Calculated properties

*CH<sub>3</sub>CH(CH<sub>3</sub>)O → *CH<sub>3</sub>CHCH<sub>3</sub> + *O on the Si/Ti-terminated Ti<sub>5</sub>Si<sub>3</sub>(0001) facet; rev-vdW-DF2 (remark: this method missed its lab check; the program warned about an electronic state); activation barrier from the adsorbed reactant 0.70 eV
an extra B atom in amorphous W2N, in one cell, at the most stable site, with nearby atoms W 2.14, W 2.19, W 2.20, W 2.29, W 2.29, W 2.37, W 2.49 Å away, without zero-point energy; r²SCAN (remark: not checked against measurements; the glass itself settled at a site, which makes this unsure; a most stable site has a host atom moved to another place, and a lower one may have been missed; a learned potential made the glass); solution energy at the most stable site (per atom, from α-rhombohedral B) -1.40 eV
amorphous InGaZnO_x (In/Ga/Zn molar ratio 2/1/1), Ga atom (bonded to 4 O and 1 H; to 5 O without the defect; 1.77 Å from the defect) at an O vacancy holding one H (charge +1; as H on metal; the missing O was bonded to 1 In, 2 Ga and 1 Zn; nearest metals Ga at 1.8 Å, Zn at 1.8 Å, In at 2.2 Å, Ga at 2.9 Å and In at 3.7 Å); r²SCAN (remark: not checked against measurements; a learned potential made the glass; without the cell's charged background, about 0.2 eV higher per unit of positive charge; with the core hole its sign may differ); initial-state Ga 1s binding-energy shift (relative to its element's mean in the defect-free film) 0.51 eV; initial-state Ga 1s binding-energy shift (relative to the same atom without the defect) 0.08 eV
gaseous MgBr(OH), name: bromo(hydroxo)magnesium; binary-encounter-Bethe (BEB) theory on G0W0 levels//ωB97X-D3(BJ) (remark: not checked against measurements); electron energy at the peak of the ionization cross section 64 eV
monoclinic hafnium oxide, Ti<sub>Hf</sub>–Sr<sub>Hf</sub>, charge -1, spin 1/2, about C1 symmetry, nucleus: Ti with 6 O at 1.84 to 2.17 Å, part of the defect, 2.85 Å from the atom with the most spin; HSE (remark: transition-metal guests' couplings missed their lab check; this charge is never the stable one); isotropic ⁴⁷Ti hyperfine coupling a 2.21 MHz; axial ⁴⁷Ti hyperfine coupling b (A∥ = a + 2b) -0.16 MHz
monoclinic (P21/c) Hf0.5Zr0.5O2 with Al on 3.12% of the cation sites and H on 1.56% of the anion sites, stress-free, one quasi-random Zr16Hf15AlO63H cell; r²SCAN+rVV10; effective coordination number of Al 4.8; mean bond length of Al 1.902 Å; effective coordination number of Hf 6.7; mean bond length of Hf 2.124 Å; effective coordination number of Zr 6.7; mean bond length of Zr 2.136 Å
gaseous PtMe(cod), name: (1,5-cyclooctadiene)(methyl)platinum; binary-encounter-Bethe (BEB) theory on G0W0 levels//ωB97X-D3(BJ) (remark: not checked against measurements); electron-impact ionization rate coefficient (Maxwellian electrons, kT = 2 eV) 2.1e-15 m³/s; electron-impact ionization rate coefficient (Maxwellian electrons, kT = 3 eV) 1.2e-14 m³/s; electron-impact ionization rate coefficient (Maxwellian electrons, kT = 5 eV) 6e-14 m³/s; electron-impact ionization rate coefficient (Maxwellian electrons, kT = 10 eV) 2.6e-13 m³/s
reaction SiH<sub>2</sub>(SiH<sub>3</sub>)-SiH<sub>3</sub> + F⁻ (Si-Si cleavage, aqueous, Si cluster model), extra explicit waters: 4, etchant: 1 M, mechanism: associative; DLPNO-CCSD(T)/CBS//B3LYP-D4 plus ωB97M-V/SMD solvation (remark: this method missed its lab check); Gibbs energy of the reactant complex relative to the separated reactants (25 °C) 33.3 kJ/mol; Gibbs energy of the first transition state relative to the separated reactants (Si-F forms, 25 °C) 74.1 kJ/mol; Gibbs energy of the first intermediate relative to the separated reactants (adduct, 25 °C) 60.9 kJ/mol; Gibbs energy of the second transition state relative to the separated reactants (Si-O forms and Si-Si breaks, 25 °C) 109.3 kJ/mol; Gibbs energy of the second intermediate relative to the separated reactants (with the bond broken and a new group on the center, 25 °C) 100.4 kJ/mol; Gibbs energy of the third transition state relative to the separated reactants (2 H transfers, 25 °C) 120.3 kJ/mol
Cu (Fm-3m), solute Zn on the (111) surface, unreconstructed, with the A step (close-packed, with a square microfacet), on the vicinal (557) surface with terraces 12.4 Å wide, one Zn per 7.6 Å of step; RPBE on rescaled PBEsol geometries (remark: the same calculation in r2SCAN+rVV10 missed its lab check; the binding is too near zero to tell its sign); binding energy to the step (from its best terrace site to its best step site, positive if it gathers at steps) 0.04 eV; change in the step energy per length (on moving the Zn from the terrace to the step) -5 meV/Å; log10 of the ratio of its best step site's occupancy to its best terrace site's (dilute Boltzmann estimate at 25 °C) 0.7; log10 of the ratio of its best step site's occupancy to its best terrace site's (dilute Boltzmann estimate at 200 °C) 0.5; log10 of the ratio of its best step site's occupancy to its best terrace site's (dilute Boltzmann estimate at 400 °C) 0.3
GaN model cluster GaCl<sub>2</sub>(H<sub>2</sub>O)-NHGa(OH)<sub>2</sub>(H<sub>2</sub>O) at the first transition state of its gallium–nitrogen bond cleavage by H<sub>3</sub>PO<sub>4</sub> in aqueous medium, 3 further explicit waters, etchant at 1 mol/L, a path on which the metal first binds the new group; at this point: Ga-O forms; ωB97M-V/SMD//B3LYP-D4; Ga-N Wiberg bond order (bond to the leaving group) 0.55; intrinsic atomic orbital charge on the central Ga 1.02 e; intrinsic atomic orbital charge on the leaving N -0.93 e; Ga-O Wiberg bond order (forming bond) 0.16
bare (111)-oriented aluminum surface, O atom (in C6MoO5; bonded to C; one of 5 alike) of reacted Mo(CO)6 (split into C6MoO5 (on Al) and O (on Al)), adsorbed at a surface density of 0.91 × 10¹⁴ per cm²; RPBE ΔSCF on r²SCAN+rVV10 geometries (remark: its lab check passed, but had no case like this; other products may be lower); core-level O 1s binding energy (from the Fermi level, calibrated to one measured line) 532.70 eV
the gas-phase abstraction Al(CH3)2Cl + F → Al(CH2)(CH3)Cl + HF; ωB97M-V//ωB97X-D3(BJ) (remark: this method missed its lab check on activation energies; the saddle lies below the separated products); activation enthalpy at 298 K (from separated reactants, doublet path) -180.4 kJ/mol
Ti at the coincidence interface of Rh(111) with bcc Ta(110), one solute atom per 0.75 nm², matched at 6:5 surface cells, rotated by 19.5°, Ta strained by -0.4% and -2.4%; r²SCAN (remark: this method missed its lab check; an idealized interface, with no sites tried inside the Ta; the host has moments that may be an artifact; the conductor would break within itself first); Rice-Wang change in the work of separation per solute atom (negative if embrittling) (solute on the Rh fracture surface) -0.47 eV; change in the work of separation per area (solute on the Rh fracture surface) -0.10 J/m²
SiO<sub>2</sub> on (1-100) 4H-SiC, C atom (bonded to 1 C at 1.73 Å and 3 Si at 1.90 to 2.00 Å; bonded to the added C; 1.2 Å into the 4H-SiC from the interface) at C on Si's site (charge 0; 2.0 Å into the 4H-SiC from the interface) in a stack; HSE (remark: one small model of the interface); intrinsic-atomic-orbital (IAO) charge of C (ground state) -0.83 e
amorphous GaZnO_x (Ga/Zn = 5/1), O atom (neighbours Ga at 1.77 Å (which has 4 O), Ga at 1.78 Å (4 O); 2.84 Å from the defect) at an O vacancy (charge +2; the missing O was bonded to 3 Ga; nearest metals Ga at 2.2 Å, Ga at 2.4 Å, Ga at 2.5 Å, Ga at 2.5 Å and Ga at 2.8 Å); r²SCAN with a full core hole (remark: such values missed their lab check; a learned potential made the glass; includes a lasting rearrangement of the glass); shift of the onset of the O K-edge absorption (relative to the same atom without the defect) -1.37 eV; shift of the centroid of the O K-edge absorption (relative to the same atom without the defect) 0.01 eV
cyclo[C(CH<sub>3</sub>)CH<sub>2</sub>CH<sub>2</sub>CH<sub>2</sub>CH] on D0₂₃ ZrAl<sub>3</sub>(110) with Al termination; detailed balance with unit sticking on rev-vdW-DF2 (remark: this method missed its lab check on binding energies); log10 of the desorption rate constant in s⁻¹ (200 °C) 8.8; log10 of the desorption rate constant in s⁻¹ (300 °C) 10.4; log10 of the desorption rate constant in s⁻¹ (400 °C) 11.5
bare (110) surface of rutile TiO<sub>2</sub>, surface O atom (bonded to H and 2 Ti; level with the adsorbate-free surface's top heavy atom) beside reacted hexafluoroacetylacetone (enol) (split into C5HF6O2 (on Ti) and H (on O)), adsorbed at a surface density of 0.87 × 10¹⁴ per cm²; HSE06 ΔSCF on r²SCAN+rVV10 geometries (remark: its lab check passed, but had no case like this; other products may be lower); core-level O 1s binding energy (from the vacuum level of the adsorbate-free surface, calibrated to one measured line) 537.38 eV; core-level O 1s binding-energy shift (relative to the substrate's own line) 1.24 eV
SiH<sub>3</sub> adsorbed on Co/Si-terminated CoSi(100) precovered with 3.2 Me-amd per nm², 1.56 nm² cell, Me-amd: N,N'-dimethylacetamidinate; rev-vdW-DF2 (remark: the layer has a lower arrangement that the search missed); shortest bond from adsorbate Si to surface Co 2.28 Å; longest Si-H bond length within the adsorbate 1.52 Å
HfSiO4 (I41/amd), Si on Hf's site next to a vacancy of O, in its lowest form at each charge; HSE (remark: its two charges lie on unlike sites or axes; not checked against measurements); transition level above the valence band top at a hydrostatic volume change of -1.5% (+2/0) 3.800 eV; transition level above the valence band top at a hydrostatic volume change of +1.5% (+2/0) 3.779 eV; transition level above the valence band top at -2% biaxial strain in the (001) plane (+2/0) 3.879 eV; transition level above the valence band top at -1% strain under uniaxial stress along [100] in the most favourable orientation (+2/0) 3.823 eV; transition level above the valence band top at +1% strain under uniaxial stress along [100] in the most favourable orientation (+2/0) 3.787 eV
gas-phase dissociative ionization e⁻ + Pt(CO)3(CNMe) → Pt(CO)2(CNMe) + CO⁺ + 2 e⁻, CNMe: methyl isocyanide; ωB97M-V//ωB97X-D3(BJ) (remark: not checked against measurements); thermochemical threshold energy at 0 K 14.78 eV
pristine (0001) facet of hexagonal-phase La<sub>2</sub>O<sub>3</sub>, O atom (bonded to Ru) of intact adsorbed RuO4, adsorbed at a surface density of 0.83 × 10¹⁴ per cm²; r²SCAN ΔSCF on r²SCAN+rVV10 geometries (remark: its lab check passed, but had no case like this; the substrate's O line converged slowly); initial-state part of the O 1s shift (relative to the substrate's own line) 3.40 eV
reaction Ni(CH2CHCH2)(Cp)* → Ni(CH2CHCH)(Cp)* + H* on Ni-terminated δ-Ni2Si(100) (axes b < a < c) precovered with 1.9 CH2CHCH2 per nm², slab area 1.05 × 10⁻¹⁴ cm² per cell; harmonic transition-state theory on r²SCAN+rVV10//rev-vdW-DF2 (remark: the same calculation in rev-vdW-DF2 missed its lab check on clean surfaces' barriers; the layer rearranges into a higher form than its reference, and a lower one may exist; may be too fast, as any rise to the separated fragments isn't counted); log10 of the reaction probability per collision from the gas (300 °C, if the layer doesn't block it) 0.0
amorphous In-Zn oxide (In:Zn = 1:1), O atom (of those within 4 Å) whose 1s level changes most at an O vacancy (charge +2); r²SCAN with a full core hole (remark: such values missed their lab check; a learned potential made the glass; some sites aren't minima in HSE06; some sites include a lasting rearrangement of the glass); onset of the O K-edge absorption (where the cross-section reaches 0.25 Mb, with 1 eV broadening, calibrated to ZnO's measured peak, mean over the 8 sites where it's bonded to 3 In and 1 Zn) 531.41 eV; onset of the O K-edge absorption (where the cross-section reaches 0.25 Mb, with 1 eV broadening, calibrated to ZnO's measured peak, mean over the 6 sites where it's bonded to 1 In and 3 Zn) 531.58 eV; centroid of the O K-edge absorption (over 528 to 548 eV, with 1 eV broadening, calibrated to ZnO's measured peak, mean over 32 sites) 538.29 eV; centroid of the O K-edge absorption (over 528 to 548 eV, with 1 eV broadening, calibrated to ZnO's measured peak, lowest of 32 sites) 537.74 eV; centroid of the O K-edge absorption (over 528 to 548 eV, with 1 eV broadening, calibrated to ZnO's measured peak, highest of 32 sites) 538.80 eV; scatter (1σ) of the centroid of the O K-edge absorption (over 32 sites) 0.27 eV
amorphous InGaZnO_x (In/Ga/Zn molar ratio 3/1/1), O atom (bonded to 2 In and 1 Zn; 3.92 Å from the defect) at an O vacancy with one H 3.9 Å away (charge -1; as H on metal; the missing O was bonded to 2 In and 1 Zn; the metals nearest to the vacant site are Ga at 1.1 Å, Zn at 1.8 Å, Zn at 2.0 Å, In at 3.3 Å and Zn at 3.4 Å); r²SCAN (remark: not checked against measurements; a learned potential made the glass; it may ionize in a larger cell; metals trap two of the electrons, and in HSE06 such forms are almost never as stable as charge +1; without the cell's charged background, about 0.2 eV higher per unit of positive charge; with the core hole its sign may differ); initial-state O 1s binding-energy shift (relative to its element's mean in the defect-free film) -0.30 eV; initial-state O 1s binding-energy shift (relative to the same atom without the defect) 0.08 eV